Simulation summary

formula  space group  system  functional  remark  result
BeIn2S4  I-42m  -  r2SCAN  -  1D u_rms(Be) at 298 K 0.110 Å; 1D u_rms(In) at 298 K 0.103 Å; 1D u_rms(S) at 298 K 0.105 Å
YAuGe  P63mc  holes  r²SCAN+SOC  The undoped crystal's own electrons and holes change the coefficient by 10 μV/K or more up to 10²⁰ per cm³ at 300 K, up to 10²⁰ at 600 K and up to 10²⁰ at 900 K, and the second set's often at heavier doping and lower temperature too. Those values, of which some even have their sign reversed, hang on the overlap, and on giving electrons and holes the same relaxation time. r2SCAN can close a real gap. HSE06 gives these bands no gap  S at carrier concentration 1e+18 cm⁻³ and T = 900 K -5 uV/K; S at carrier concentration 1e+19 cm⁻³ and T = 900 K -4 uV/K; S at carrier concentration 1e+20 cm⁻³ and T = 900 K 6 uV/K; S at carrier concentration 1e+21 cm⁻³ and T = 900 K 42 uV/K